Within DFT (PBEsol), TlAsSn2N4 (I-4) (at 4 GPa) is found to have a theoretical minimum direct band gap of 0.604 eV.